First-principles data

We ran r2SCAN meta-GGA on tetragonal Co2TiMg (P4/mmm) and found that its real permittivity ε′ at 633 nm is 2.9 and its imaginary part of the dielectric function at 633 nm is 25.

When NbPdAl (I4mm) is calculated with r2SCAN meta-GGA, the real permittivity ε′ at 633 nm is 2.9 and the imaginary part of the dielectric function at 633 nm is 24.

When hexagonal PdNiSi (P-62m) is calculated with r2SCAN meta-GGA, the real permittivity ε′ at 633 nm is -2.7 and the imaginary part of the dielectric function at 633 nm is 17.

When cubic Hf2C (Fd-3m) is calculated with r2SCAN meta-GGA, the real permittivity ε′ at 633 nm is -0.86 and the imaginary part of the dielectric function at 633 nm is 16.

When tetragonal Ag2Ca3 (P4/mbm) is calculated with r2SCAN meta-GGA, the real permittivity ε′ at 633 nm is -11 and the imaginary part of the dielectric function at 633 nm is 6.4.

When rhombohedral GaHf2C (R3m) is calculated with r2SCAN meta-GGA, the real permittivity ε′ at 633 nm is 0.37 and the imaginary part of the dielectric function at 633 nm is 16.

When orthorhombic Sn4Ag4Ba3 (Immm) is calculated with r2SCAN meta-GGA, the real permittivity ε′ at 633 nm is -1.3 and the imaginary part of the dielectric function at 633 nm is 11.

When Y6Ge3Se2S (C2/m) is calculated with r2SCAN meta-GGA, the real permittivity ε′ at 633 nm is 4.8 and the imaginary part of the dielectric function at 633 nm is 10.